First-principles data

Q: What does DFT (PBEsol) give for a (100)-oriented orthorhombic Pd₅V surface [Cmmm] (slab thickness = 5.8 Å) (remark: doubtful)?
A: The spin polarisation near the Fermi level is 48.14 %.